Simulation summary

compound  case  functional  remark  energy difference relative to the AbC AcB stacking configuration [meV per unit cell]  vdW gap d_vdW (atomic plane to atomic plane) [Å]  electrostatic potential difference (vacuum above minus vacuum below) [mV]
bilayer of BiTeBr (Te-Bi-Br from the bottom) midway between AbC AcB and AbC BaC stacking  sites lettered from the bottom, anions in capitals  LDA  not checked against measurements  18.55  3.067  -1342.7